| Crystal | System | Theory | Remark | ⁷¹Ga NMR quadrupolar coupling parameter C_Q [MHz] |
|---|---|---|---|---|
| amorphous InGaZnO4 | Ga atom (bonded to 4 O; 3.83 Å from the defect) at an O vacancy holding one H (charge +1; as H on metal; the missing O was bonded to 1 In, 1 Ga and 1 Zn; nearest metals Zn at 2.0 Å, Ga at 2.0 Å, In at 2.5 Å, Ga at 2.7 Å and Ga at 3.1 Å) | LAK on r²SCAN geometries | such values missed their lab check; a learned potential made the glass | 28.5 |